Q: What does TPSS give for K2HfRuO6 (space group #225) (remark: doubtful: the cells may be in different spin or electronic states, so their differences needn't come from the stated change)?
A: The heat of formation is -1.95 eV atom⁻¹.

Q: What does r2SCAN give for AgCd2GaO4 (space group I-42m)?
A: The unit-cell parameter a is 5.182 angstrom, the cell length c is 8.829 angstrom, the mass density is 6.534 g/cm3 and the mean nearest-neighbour distance is 2.000 angstrom.

Q: What does PBEsol give for Ba3SrNb2O9 (space group #164)?
A: The heat of formation is -2.99 eV atom⁻¹.

Task: estimate the PBEsol+D3 result for HgCd2SSe2 (space group #156).
Answer: lowest zone-centre optic mode frequency (negative when imaginary) 17.65 1/cm

Task: estimate the optB86b-vdW result for RaPtBr6 (space group R-3m).
Answer: calculated minimum direct band gap 0.634 eV

Q: What does r2SCAN give for Rh5Au (space group P4/mmm)?
A: The mean atomic volume is 14.4 Å³ per atom.

Q: What does PBEsol give for V2CPb (space group P63/mmc) (remark: without LO-TO splitting)?
A: The maximum zone-center phonon frequency (no LO-TO splitting) is 699 1/cm.

Task: estimate the rev-vdW-DF2 result for CoNi2Pd (space group #166).
Answer: magnetic moment 0.83 μB per atom

Task: estimate the r²SCAN+D3(BJ)-ATM result for IrPS (space group P213).
Answer: calculated electronic band gap 2.08 eV

Task: estimate the MACE-MPA-0 (machine-learned potential) result for Au3In4 (space group R-3m).
Answer: heat of formation -0.17 eV atom⁻¹

Task: estimate the r2SCAN result for Ga7As4Sb3 (space group #160) (with the lattice vectors of Al7As4Sb3).
Answer: mean nearest-neighbour distance 2.512 angstrom and mean distance d_avg of the 4 nearest atoms from the Ga site 2.554 angstrom

Task: estimate the r2SCAN result for TaRu7 (space group P-6m2).
Answer: basal-plane resistivity due to electron-phonon scattering at 300 K 12.62 μΩ·cm, c-axis ρ_e-ph at 300 K 31.51 μΩ·cm, λ_ep 0.683 and electronic MFP λ_e (T = 300 K) 5.553 nm

Task: estimate the revTPSS result for B2 IrAl (space group #221) (ε_[001] = -2.25%, uniaxial).
Answer: electronic density of states near the Fermi level (within about 0.2 eV) 0.353 states/eV per atom, mean Fermi speed 3.165 10⁵ m/s, elastic strain energy 7.200 meV per atom and stress along the uniaxial loading direction (positive for tension) -7.448 GPa

Q: What does PBEsol give for SrSO4 (space group I41/amd)?
A: The G_H is 20.33 GPa, the VRH Young's modulus is 55.50 GPa, the second-order elastic constant C11 is 127.5 GPa, the second-order elastic constant C12 is 9.53 GPa and the second-order elastic constant C13 is 43.85 GPa.
When SrSO4 (celestite, Pnma) is measured, the shear modulus is 21.4 GPa (isotropic polycrystal average).

Q: What does vdW-DF2 give for IrNiSi2 (space group Pmm2)?
A: The mean atomic volume is 13.9 Å³ per atom.

Q: What does SevenNet-0 (machine-learned potential) give for ScAg4Al (space group #216)?
A: The incompressibility is 101 GPa.

Q: What does PET-OMat-S (machine-learned potential) give for Li6S2Se (space group #139) (remark: without LO-TO splitting)?
A: The maximum zone-center phonon frequency (no LO-TO splitting) is 467 1/cm.

Q: What does M06-SX give for Si7C (space group #115) (+0.5% biaxial strain parallel to (001)) (remark: doubtful)?
A: The calculated minimum direct band gap is 0.239 eV.

Task: estimate the HSE06 result for IrNi5 (space group #65) (ε_biax = -2.25% in the (010) plane, all other strains zero) (remark: doubtful: the cell isn't fully relaxed).
Answer: calculated electronic band gap 0.00 eV

Q: What does r2SCAN give for ordered Mg0.5Cd0.5SiP2 (space group #82) (-1.2% biaxial strain parallel to (001)) (remark: without LO-TO splitting)?
A: The maximum zone-center phonon frequency (no LO-TO splitting) is 482 1/cm.

Task: estimate the SevenNet-l3i5+D3(BJ) (machine-learned potential) result for SO3 (space group #14) (ε_biax = +2.25% in the (001) plane, all other strains zero).
Answer: lowest zone-centre optic mode frequency (negative when imaginary) 36.23 1/cm

Q: What does HLE16 give for Mg2CdZnTe4 (space group Amm2)?
A: The direction-averaged hole mass m_h (harmonic mean) is 0.477 m_e.

Q: What does HISS give for TiW2O8 (space group P-3m1)?
A: The calculated minimum direct band gap is 4.830 eV.

Task: estimate the r2SCAN result for ordered Hf0.75Zr0.25AuAl (space group #44) (remark: doubtful: the cells may differ in a second way, such as a distortion that only some of them made, so their differences needn't come from the stated change).
Answer: mean nearest-neighbour distance 2.693 angstrom